DFT-r2SCAN run on Hf3GeN in Cmcm finished: volumetric mass density = 12.85 g/cm3, decomposition energy (negative if stable) = -21 meV per atom, cohesive energy = 6.83 eV atom⁻¹, DOS(EF) = 0.40 per eV per atom
DFT-r2SCAN run on AlMnY in Imma, No. 74 finished: volumetric mass density = 4.69 g/cm3, decomposition energy (negative if stable) = -14 meV per atom, cohesive energy = 4.03 eV atom⁻¹, DOS(EF) = 0.79 per eV per atom
DFT-r2SCAN run on In3RhSc4 in Im-3m, No. 229 finished: volumetric mass density = 6.28 g/cm3, decomposition energy (negative if stable) = 97 meV per atom, cohesive energy = 4.19 eV atom⁻¹, DOS(EF) = 0.24 per eV per atom
HSEsol run on CoTi7(CO3)16 in P-1 finished: volumetric mass density = 2.65 g/cm3, decomposition energy (negative if stable) = 28 meV per atom
DFT-r2SCAN run on CuPt15Si8 in I-4m2, No. 119 finished: volumetric mass density = 14.47 g/cm3, decomposition energy (negative if stable) = 13 meV per atom, cohesive energy = 5.99 eV atom⁻¹, DOS(EF) = 0.24 per eV per atom
DFT-r2SCAN run on In4MgNi in I4/mcm, No. 140 finished: volumetric mass density = 7.10 g/cm3, decomposition energy (negative if stable) = 34 meV per atom, cohesive energy = 2.77 eV atom⁻¹, DOS(EF) = 0.40 per eV per atom
DFT-r2SCAN run on C3Cr2Er2 in C2/m, No. 12 finished: volumetric mass density = 8.59 g/cm3, decomposition energy (negative if stable) = -21 meV per atom, DOS(EF) = 0.37 per eV per atom
DFT-r2SCAN run on Ca3Ge4Ni4 in I-43m, No. 217 finished: volumetric mass density = 5.53 g/cm3, decomposition energy (negative if stable) = -1 meV per atom, cohesive energy = 4.24 eV atom⁻¹, DOS(EF) = 0.69 per eV per atom
r2SCAN+rVV10 run on LaWBO6 in P21 finished: volumetric mass density = 6.25 g/cm3, decomposition energy (negative if stable) = 11 meV per atom, cohesive energy = 6.95 eV atom⁻¹
DFT-r2SCAN run on Sb2SeY3 in Immm, No. 71 finished: volumetric mass density = 5.83 g/cm3, decomposition energy (negative if stable) = -3 meV per atom, cohesive energy = 4.95 eV atom⁻¹, DOS(EF) = 0.29 per eV per atom
DFT-r2SCAN run on Mo3RbS3 in P6_3/m, No. 176 finished: volumetric mass density = 4.91 g/cm3, decomposition energy (negative if stable) = -44 meV per atom, cohesive energy = 4.74 eV atom⁻¹
r2SCAN+D4 run on Mo2TeSe3 in P3m1 finished: volumetric mass density = 7.02 g/cm3, decomposition energy (negative if stable) = 20 meV per atom
r2SCAN+rVV10 run on HfZr2N2H in P-3m1 finished: volumetric mass density = 9.13 g/cm3, decomposition energy (negative if stable) = 62 meV per atom, cohesive energy = 6.61 eV atom⁻¹, DOS(EF) = 0.48 per eV per atom
DFT-r2SCAN run on Sc9Mg3O2 in P-3m1 finished: volumetric mass density = 3.05 g/cm3, decomposition energy (negative if stable) = 36 meV per atom, cohesive energy = 4.27 eV atom⁻¹, DOS(EF) = 0.84 per eV per atom
r2SCAN+rVV10 run on K2BeGeTe4 in I-42m finished: volumetric mass density = 4.60 g/cm3, decomposition energy (negative if stable) = 13 meV per atom, cohesive energy = 3.15 eV atom⁻¹
r2SCAN+rVV10 run on Y2GaSe in P63/mmc finished: volumetric mass density = 5.42 g/cm3, decomposition energy (negative if stable) = 163 meV per atom, cohesive energy = 4.90 eV atom⁻¹, DOS(EF) = 0.51 per eV per atom
DFT-r2SCAN run on Ir2LaP in Cmcm, No. 63 finished: volumetric mass density = 12.50 g/cm3, decomposition energy (negative if stable) = 28 meV per atom, cohesive energy = 6.46 eV atom⁻¹, DOS(EF) = 0.32 per eV per atom
DFT-r2SCAN run on N5Ti8 in P-4m2, No. 115 finished: volumetric mass density = 5.01 g/cm3, decomposition energy (negative if stable) = 44 meV per atom, cohesive energy = 6.30 eV atom⁻¹, DOS(EF) = 0.49 per eV per atom
DFT-r2SCAN run on B32 NaTl finished: volumetric mass density = 7.19 g/cm3, decomposition energy (negative if stable) = -16 meV per atom, cohesive energy = 1.75 eV atom⁻¹, DOS(EF) = 0.26 per eV per atom
DFT-r2SCAN run on Ti3N2 in Immm finished: volumetric mass density = 5.03 g/cm3, cohesive energy = 6.40 eV atom⁻¹, DOS(EF) = 0.462 per eV per atom
DFT-r2SCAN run on F36PtY11 in P1, No. 1 finished: volumetric mass density = 5.56 g/cm3, decomposition energy (negative if stable) = 69 meV per atom, cohesive energy = 5.88 eV atom⁻¹
DFT-r2SCAN run on CdCu2O3 in Pmmn, No. 59 finished: volumetric mass density = 6.73 g/cm3, decomposition energy (negative if stable) = 40 meV per atom, cohesive energy = 3.79 eV atom⁻¹
DFT-r2SCAN run on Bi2Ge2Se5 in P-3m1, No. 164 finished: volumetric mass density = 6.61 g/cm3, decomposition energy (negative if stable) = 52 meV per atom, cohesive energy = 3.07 eV atom⁻¹
DFT-r2SCAN run on CoNbV in Amm2, No. 38 finished: volumetric mass density = 8.06 g/cm3, decomposition energy (negative if stable) = 21 meV per atom, cohesive energy = 5.39 eV atom⁻¹, DOS(EF) = 0.86 per eV per atom